At the HSE06 hybrid DFT level, the Hf-H pair (Hf(Al)–H(i)) in alpha-Al2O3 shows an Eb (positive = bound) for p-type limit, EF = Ev of -0.26 eV, an Eb (positive = bound) for EF = Ev + Eg/2 of -0.26 eV and an Eb (positive = bound) for neutral pair from neutral constituents of 4.01 eV.
At the HSE06 hybrid DFT level, P on Si's site next to a vacancy of Si in zinc-blende SiGe (F-43m) (an ordered alloy) (remark: P_Si–v_Si(-1) can rearrange into a lower defect; P_Si–v_Si can rearrange into a lower defect; P_Si(+1) can rearrange into a lower defect) shows an Eb (positive = bound) for EF = Ev + Eg/2 of 0.47 eV.